DFT results

Task: estimate the DFT-PBEsol result for CaF2-type CoSi2 ([110]–[001] shear strain: +6.75%).
Answer: calculated VBM–CBM gap 0.0 eV